compound, symmetry, system, functional, remark, ΔE_sub [eV]
wolframite-type ScTaO4, P2/c, "Pt substituting for Sc, 1 in 4", mBEEF, doubtful: it includes the strain energy of another functional's geometry, 10.1
YSi3, "I4/mmm, #139", "Mo dopant on an Y site (MoY) (12-fold site), 1 in 8", MACE-MPA-0 (machine-learned potential), -, 2.7
Zr4InN2, "Cmcm, #63", "Zn dopant on an In site (ZnIn), 1 in 4", PET-OMat-S (machine-learned potential), -, -0.4
TaMoSi, P-62m, "As substituting for Si (6-fold site), 1 in 9", optB88-vdW, doubtful: it includes the strain energy of another functional's geometry, 0.8
ScRhNiZn, F-43m, "Fe substituting for Ni, 1 in 8", r2SCAN, -, 1.4
Ga4SeS3, C2/m, "In substituting for Ga (site 4 of 4), 1 in 24", rVV10, -, 0.4
Mg8Ga, I4/mmm, "Sn substituting for Ga, 1 in 8", r2SCAN, -, -0.2
Mg3ZnAl3, "P63/m, #176", "Ga dopant on an Al site (GaAl), 1 in 12", PET-MAD-S 1.6 (machine-learned potential), -, -0.2
La2CoPt3Ge4, "C222, #21", "Rh dopant on a Pt site (RhPt) (4-fold site), 1 in 9", PBEsol, -, 0.1
Hf2ZrSe2Te4, "P3m1, #156", "Sb dopant on a Se site (SbSe) (next to 3 Zr), 1 in 8", rev-vdW-DF2, doubtful: it includes the strain energy of another functional's geometry, 2.0
ZrTa5Al2C4, "P-3m1, #164", "vanadium dopant on a Ta site (site 3 of 3), 1 in 20", HSE06, -, 0.9
L12 Pd3Sn, -, "Bi dopant on a Pd site (BiPd), 1 in 24", AM05, doubtful: it includes the strain energy of another functional's geometry, 1.9
CdP2, Pna21, "Ni substituting for Cd, 1 in 8", HSE06, doubtful: it includes the strain energy of another functional's geometry, 1.0
Pt7Cu, "Fm-3m, #225", "Mg dopant on a Pt site (MgPt) (next to 2 Cu and 10 Pt), 1 in 28", r2SCAN+SOC, doubtful: it includes the strain energy of another functional's geometry, -2.0
D022 Pd3In, -, "Zr dopant on an In site (ZrIn), 1 in 8", PBEsol, -, -1.3
MoN (molybdenum mononitride), "P3m1, #156", "Cd dopant on a Mo site (CdMo), 1 in 18", PBEsol, -, 2.4
Cu2GeS3 (copper germanium sulphide), "Imm2, #44", "Mg dopant on a Cu site (MgCu), 1 in 10", HSE06, -, -1.4
MgInAlTe4, "I-4, #82", "Hf dopant on an In site (HfIn), 1 in 5", MS1, doubtful: it includes the strain energy of another functional's geometry, 0.6
TaNb3Al12, "P2/m, #10", "Ni dopant on an Al site (NiAl) (site 1 of 6), 1 in 24", HSE06, -, 0.8
Sr2PdNiAs4, Pm, "Cu substituting for Pd, 1 in 4", r2SCAN+SOC, doubtful: it includes the strain energy of another functional's geometry, 0.7
tetragonal iron hemiboride, -, "Sb dopant on a Fe site (SbFe), 1 in 16", HSE06, doubtful: the cell isn't fully relaxed, 3.1
V3Fe, Pm-3n, "Zn substituting for Fe, 1 in 8", HSE06, -, -0.8
RbBeCl3, "C2/m, #12", "F dopant on a Cl site (FCl) (4-fold site), 1 in 18", PET-MAD-S 1.6 (machine-learned potential), -, -2.1
ZrS, P4/nmm, "W substituting for Zr, 1 in 16", PBEsol, -, 3.6